First-principles data

amorphous InGaZnO4, O atom (bonded to 2 In and 1 Ga; 2.73 Å from the defect) at interstitial H (charge -1; as H on metal; nearest metals In at 1.8 Å, Zn at 2.0 Å, In at 2.2 Å, In at 2.7 Å and Zn at 2.8 Å) by LAK on r2SCAN geometries (remark: such values missed their lab check; a learned potential made the glass; usually not the lowest form at this charge) -> oxygen-17 quadrupolar coupling C_Q 4.95 MHz